r²SCAN gives tetragonal Ca4Pt3Au (P4/mmm) an interband imaginary permittivity ε″ at 3 eV of 5.7 and an interband imaginary permittivity ε″ at 5 eV of 4.1.
r²SCAN gives half-Heusler MgPdSb an interband imaginary permittivity ε″ at 3 eV of 6.2 and an interband imaginary permittivity ε″ at 5 eV of 7.3.
r²SCAN predicts that PdCuAl2 (Fm-3m) has an interband imaginary permittivity ε″ at 3 eV of 14 and an interband imaginary permittivity ε″ at 5 eV of 5.6.
r²SCAN gives Ca2Mg2Zn15 (R-3m) an interband imaginary permittivity ε″ at 0.5 eV of 146, an interband imaginary permittivity ε″ at 0.75 eV of 61, an interband imaginary permittivity ε″ at 1 eV of 36, an interband imaginary permittivity ε″ at 1.25 eV of 29, an interband imaginary permittivity ε″ at 1.5 eV of 36 and an interband imaginary permittivity ε″ at 2 eV of 31.
r²SCAN gives tetragonal MnCoPt2 (P4/mmm) an interband imaginary permittivity ε″ at 0.5 eV of 53, an interband imaginary permittivity ε″ at 0.75 eV of 30, an interband imaginary permittivity ε″ at 1 eV of 31, an interband imaginary permittivity ε″ at 1.25 eV of 34, an interband imaginary permittivity ε″ at 1.5 eV of 36 and an interband imaginary permittivity ε″ at 2 eV of 30.
r²SCAN gives monoclinic Ba3Ni2P4 (C2/m) an interband imaginary permittivity ε″ at 3 eV of 6.9 and an interband imaginary permittivity ε″ at 5 eV of 7.8.
r²SCAN predicts that orthorhombic Y4PdAu3 (Pmm2) has an interband imaginary permittivity ε″ at 0.5 eV of 70, an interband imaginary permittivity ε″ at 0.75 eV of 57, an interband imaginary permittivity ε″ at 1 eV of 39, an interband imaginary permittivity ε″ at 1.25 eV of 29, an interband imaginary permittivity ε″ at 1.5 eV of 20 and an interband imaginary permittivity ε″ at 2 eV of 11.
r2SCAN+rVV10 predicts that orthorhombic Ta2PdS5 (Cmcm) has an interband imaginary permittivity ε″ at 0.5 eV of 3.4, an interband imaginary permittivity ε″ at 0.75 eV of 3.0, an interband imaginary permittivity ε″ at 1 eV of 4.2, an interband imaginary permittivity ε″ at 1.25 eV of 6.6, an interband imaginary permittivity ε″ at 1.5 eV of 12 and an interband imaginary permittivity ε″ at 2 eV of 7.2.
r²SCAN gives ZrNi6Zn5 (P2/m) an interband imaginary permittivity ε″ at 0.5 eV of 69, an interband imaginary permittivity ε″ at 0.75 eV of 45, an interband imaginary permittivity ε″ at 1 eV of 35, an interband imaginary permittivity ε″ at 1.25 eV of 29, an interband imaginary permittivity ε″ at 1.5 eV of 27 and an interband imaginary permittivity ε″ at 2 eV of 21.
r²SCAN gives rhombohedral Ag2Zn5 (R-3m) an interband imaginary permittivity ε″ at 3 eV of 12 and an interband imaginary permittivity ε″ at 5 eV of 2.3.
r²SCAN gives tetragonal Ta3VMn2 (P4/mmm) an interband imaginary permittivity ε″ at 0.5 eV of 42, an interband imaginary permittivity ε″ at 0.75 eV of 33, an interband imaginary permittivity ε″ at 1 eV of 35, an interband imaginary permittivity ε″ at 1.25 eV of 35, an interband imaginary permittivity ε″ at 1.5 eV of 28 and an interband imaginary permittivity ε″ at 2 eV of 26.
r²SCAN gives orthorhombic SrPd6Cu6 (Immm) an interband imaginary permittivity ε″ at 0.5 eV of 81, an interband imaginary permittivity ε″ at 0.75 eV of 30, an interband imaginary permittivity ε″ at 1 eV of 22, an interband imaginary permittivity ε″ at 1.25 eV of 24, an interband imaginary permittivity ε″ at 1.5 eV of 24 and an interband imaginary permittivity ε″ at 2 eV of 17.
r²SCAN gives orthorhombic MgPtAl3 (Pnma) an interband imaginary permittivity ε″ at 3 eV of 13 and an interband imaginary permittivity ε″ at 5 eV of 5.2.
r²SCAN predicts that tetragonal SrIrBN (P4/nmm) has an interband imaginary permittivity ε″ at 3 eV of 5.7 and an interband imaginary permittivity ε″ at 5 eV of 5.5.
r²SCAN gives 3R-LiTiS2 (R-3m) an interband imaginary permittivity ε″ at 0.5 eV of 24, an interband imaginary permittivity ε″ at 0.75 eV of 8.3, an interband imaginary permittivity ε″ at 1 eV of 6.5, an interband imaginary permittivity ε″ at 1.25 eV of 1.8, an interband imaginary permittivity ε″ at 1.5 eV of 0.49 and an interband imaginary permittivity ε″ at 2 eV of 0.66.
r²SCAN predicts that tetragonal Mg2Ga5 (I4/mmm) has an interband imaginary permittivity ε″ at 3 eV of 22 and an interband imaginary permittivity ε″ at 5 eV of 3.7.
r²SCAN predicts that CuAu6Ge (I4/mmm) has an interband imaginary permittivity ε″ at 3 eV of 9.0 and an interband imaginary permittivity ε″ at 5 eV of 5.6.
r²SCAN predicts that orthorhombic MgPdZn2 (Pmmn) has an interband imaginary permittivity ε″ at 0.5 eV of 40, an interband imaginary permittivity ε″ at 0.75 eV of 53, an interband imaginary permittivity ε″ at 1 eV of 26, an interband imaginary permittivity ε″ at 1.25 eV of 25, an interband imaginary permittivity ε″ at 1.5 eV of 25 and an interband imaginary permittivity ε″ at 2 eV of 9.9.
r²SCAN gives tetragonal Sc2MgRh2 (P4/mbm) an interband imaginary permittivity ε″ at 0.5 eV of 99, an interband imaginary permittivity ε″ at 0.75 eV of 74, an interband imaginary permittivity ε″ at 1 eV of 35, an interband imaginary permittivity ε″ at 1.25 eV of 23, an interband imaginary permittivity ε″ at 1.5 eV of 16 and an interband imaginary permittivity ε″ at 2 eV of 15.
r²SCAN predicts that tetragonal La2PtCu3Sn4 (P-4m2) has an interband imaginary permittivity ε″ at 0.5 eV of 75, an interband imaginary permittivity ε″ at 0.75 eV of 34, an interband imaginary permittivity ε″ at 1 eV of 23, an interband imaginary permittivity ε″ at 1.25 eV of 21, an interband imaginary permittivity ε″ at 1.5 eV of 19 and an interband imaginary permittivity ε″ at 2 eV of 19.
r²SCAN gives orthorhombic MgZr3N (Pmmm) an interband imaginary permittivity ε″ at 3 eV of 12 and an interband imaginary permittivity ε″ at 5 eV of 6.6.
r²SCAN predicts that Y2Ir4CuGe3 (P-4m2) has an interband imaginary permittivity ε″ at 0.5 eV of 42, an interband imaginary permittivity ε″ at 0.75 eV of 40, an interband imaginary permittivity ε″ at 1 eV of 31, an interband imaginary permittivity ε″ at 1.25 eV of 20, an interband imaginary permittivity ε″ at 1.5 eV of 26 and an interband imaginary permittivity ε″ at 2 eV of 22.
r²SCAN predicts that orthorhombic HfNbAs2Te2 (Imm2) has an interband imaginary permittivity ε″ at 0.5 eV of 8.1, an interband imaginary permittivity ε″ at 0.75 eV of 8.2, an interband imaginary permittivity ε″ at 1 eV of 10, an interband imaginary permittivity ε″ at 1.25 eV of 11, an interband imaginary permittivity ε″ at 1.5 eV of 12 and an interband imaginary permittivity ε″ at 2 eV of 14.
r²SCAN gives MnCo2ZnC (P4/mmm) an interband imaginary permittivity ε″ at 3 eV of 11 and an interband imaginary permittivity ε″ at 5 eV of 8.3.